DFT results

crystal; space group; functional; remark; density of states within about 0.4 eV of the Fermi level [states/eV per atom]
KFe2S3; Cmcm; r²SCAN; doubtful; 0.578